| Crystal | Symmetry | System | Method | g(E$_F$), electronic density of states per atom at the Fermi level [states/(eV atom)] |
|---|---|---|---|---|
| osmium monosilicide | Pm$\bar{3}$m, cubic | freestanding 0.62-nm-thick (110)-oriented thin film, 3 atomic layers | PBEsol on rescaled r2SCAN geometries | 0.610 |